Calculated properties

When interstitial H near the a-Al2O3/a-InGaZn4O7 interface (6.9 Å into the amorphous InGaZn4O7 from interface 2, bonded to 1 O at charge +1, bonded to 1 In + 1 Zn at charge -1) is calculated with HISS (remark: one site in one model; one charge is only metastable; the glass itself may hold the carrier; includes a wider rearrangement of the stack; the same calculation in HSE06 missed its lab check), the +1/-1 CTL referenced to the VBM of amorphous InGaZn4O7 is 3.53 eV.
When interstitial H near the a-HfO2/a-InGaZn4O7 interface (2.7 Å into the amorphous HfO2 from interface 1, bonded to 1 O at charge +1, bonded to 1 Ga + 1 Zn at charge -1) is calculated with HSE06 (remark: one site in one model; one charge is only metastable; its depth differs with its charge; this method missed its lab check), the +1/-1 CTL referenced to the VBM of amorphous InGaZn4O7 is 3.51 eV, the E_C − E_t (+1/-1, a-InGaZn4O7) is -1.04 eV, the +1/-1 CTL referenced to the VBM of amorphous HfO2 is 3.30 eV and the E_C − E_t (+1/-1, a-HfO2) is 2.26 eV.